We ran HSE on the C_Si–Cu_i center in quartz (silicon(IV) oxide) [P3_221] (charge +2, spin 1/2, about C1 symmetry, nucleus: O with 2 Si at 1.65 to 1.68 Å and 1 Cu at 2.14 Å, 2.14 Å from the atom with the most spin) and found that its spin-up minus spin-down p occupation in the atom's PAW sphere is 0.056 electrons.